Calculated properties

Formula; Case; Functional; Remark; net Cu loading per cycle at T = 100 °C [atoms/nm²]
thermal ALD of Cu on Cu(111) from Cu(hfac)(cod), then chd; doses: 10 Pa for 2 s then 100 Pa for 10 s, with 5 s purges, chd: 1,3-cyclohexadiene, cod: 1,5-cyclooctadiene, hfac: hexafluoroacetylacetonate; a mean-field microkinetic model on r2SCAN+rVV10//rev-vdW-DF2 (worse than guessing on published processes); "this model missed its lab check; the precursor already loosens a ligand as it lands; the model has no sink for the precursor's carbon, so any that stays limits growth; unlimited, CVD-like growth from an endless supply of gas"; 3.3